First-principles data

AuIn4(110) (Ccce), 5.6 Å thick film; WC; workfunction: 4.19 eV
YRuBi (F-43m); PBE; electronic density of states near the Fermi level (within about 0.4 eV): 1.142 states/eV per atom
Cu2GaBSe4(100) (I-4), 13.3 Å thick film; PBEsol; computed lowest direct bandgap: 0.503 eV
SiO2 (silica) (Cc), (010) face, 4.4 Å thick film; PBEsol; avg. NN distance r_NN: 1.634 Å; z_max − z_min of the slab's atomic positions: 2.275 Å; minimum atomic pair distance r_min: 1.615 Å
TiNb3Ru6Al2 (P-3m1), (10-10) surface, 11.3 Å film; PBEsol; electronic density of states near the Fermi level (within about 0.2 eV): 0.579 states/eV per atom
GeSiO4 (P21/c), Cr substituting for Ge, 1 in 8; r2SCAN+rVV10 (remark: doubtful: it includes the strain energy of another functional's geometry); energy of substitution: -0.79 eV
pyrite-type PtBi2 (Pa-3), (001) surface, 10.1 Å film; PBEsol; electronic density of states near the Fermi level (within about 0.2 eV): 0.435 states/eV per atom
WSSe (Cm), nanosheet, 1L; r2SCAN+rVV10; electron band mass: 0.31 m0
K4ZnP2 (R-3m), Si-on-P substitution, 1 of 8 replaced; HSE06 (remark: doubtful); computed widest band gap in the vicinity of the Fermi level: 0.769 eV; cell spin magnetic moment: 1 μB
ordered W0.5Mo0.5(001) (Imma), 17.8 Å thick film; PBEsol; electronic density of states near the Fermi level (within about 0.2 eV): 0.632 states/eV per atom
3C-SiC (F-43m); SCAN (remark: doubtful: it includes the strain energy of another functional's geometry); enthalpy of formation: -0.34 eV atom⁻¹ [expt.: formation enthalpy = -62.7 kJ/mol, or -0.325 eV/atom (3C, 298 K)]
MoPt, (001)-oriented film, t_film ≈ 10 Å, surface ∥ parent {10-10}_hex, Ag replacing the outermost Pt; LDA; workfunction: 5.22 eV